Computed values

BaAg2SnS4 (space group I222), (010) surface by r2SCAN+rVV10 -> VBM depth below vacuum 5.56 eV
Y2CS (space group P63/mmc), (10-10) surface by r2SCAN -> VBM depth below vacuum 4.12 eV